Simulation summary

As measured, GeBi2Te4 (R-3m) has a formation enthalpy of -114 kJ/mol.
Task: estimate the rVV10 result for GeBi2Te4 (space group R3m).
Answer: formation energy -0.18 eV/atom

Q: What does PET-OMAD-S (machine-learned potential) give for Ga4AlP2As3 (space group Cm)?
A: The formation energy is -0.37 eV/atom.

Q: What does vdW-DF2 give for MoNi₄ (space group I4/m, tetragonal)?
A: The formation energy is -0.07 eV/atom.

Task: estimate the GGA-PBE result for ordered In₀.₈Al₀.₂P₀.₈Sb₀.₂ (space group Cm, monoclinic).
Answer: formation energy -0.24 eV/atom

Q: What does RPBE give for Tl₃SiF₇ (space group P4/mbm, tetragonal) (remark: doubtful: it includes the strain energy of another functional's geometry)?
A: The formation energy is -2.42 eV/atom.

Task: estimate the r²SCAN result for Sb4SeTe5 (space group C2/m) (remark: doubtful: it includes the strain energy of another functional's geometry).
Answer: formation energy -0.16 eV/atom

Task: estimate the revPBE result for ordered Al₀.₂₅Ga₀.₇₅P₀.₁₂₅As₀.₈₇₅ (space group Cm, monoclinic).
Answer: formation energy -0.40 eV/atom

Q: What does GGA-PBEsol give for a 2D slab of CuSnO₂ (space group P4mm, tetragonal) (layer count 1) (remark: doubtful: it includes the strain energy of another functional's geometry)?
A: The formation energy is -0.77 eV/atom.

Task: estimate the DFT-LDA result for TiSnGeSiO₈ (space group P1, triclinic) (remark: doubtful: it includes the strain energy of another functional's geometry).
Answer: formation energy -2.38 eV/atom

Q: What does PET-OMat-S+D3(BJ) (machine-learned potential) give for ordered In₀.₇₅Ga₀.₂₅Se₀.₇₅S₀.₂₅ (space group Pm, monoclinic)?
A: The formation energy is -0.52 eV/atom.

Task: estimate the GGA-PBE result for MgAg₃ (space group I4/mmm, tetragonal) (remark: doubtful: it includes the strain energy of another functional's geometry).
Answer: formation energy -0.13 eV/atom

Q: What does GGA-PBEsol give for ordered Sn₀.₂₅Si₀.₅Ge₀.₂₅O₂ (space group P1, triclinic)?
A: The formation energy is -2.17 eV/atom.